r²SCAN run on olivine-type SmNaGeO4 (010) finished: surface energy = 1.0 J/m²